Simulation summary

TASK run on triclinic K2WO3S (P-1, No. 2), Nb-on-W substitution, on 1 of 4 sublattice sites finished: M_tot per cell = 1 μ_B, maximum site-projected spin moment = 0.386 μ_B
EV93 run on orthorhombic GdMnGe2O7 (Cmme, No. 67), neutral Gd-on-Mn antisite defect, 44-atom simulation cell finished: M_tot per cell = 47 μ_B, maximum site-projected spin moment = 6.765 μ_B